transition-state theory on r2SCAN+rVV10 (no better than guessing on published processes) predicts that the initial uptake of tricarbonyl(2,3-dimethylbutadiene)ruthenium after the inhibitor aniline (100 Pa; a full layer wherever it stays) on bare Ru(0001) versus amorphous Si3N4 with 4.3 NH2 and 4.3 NH per nm² (precursor at 10 Pa) (remark: this method missed its lab check on sticking probabilities; first steps on ideal surfaces, not a film's selectivity; one patch of a glass that a learned potential made; the slab has a lower form; this approach missed its lab check on selectivity; uptake on Ru(0001) may be too high) has a log10(R_Ru(0001)/R_Si3N4) for uptake at 150 °C of 17.0, a log10(R_Ru(0001)/R_Si3N4) for uptake at 250 °C of 14.6 and a log10(R_Ru(0001)/R_Si3N4) for uptake at 350 °C of 12.9.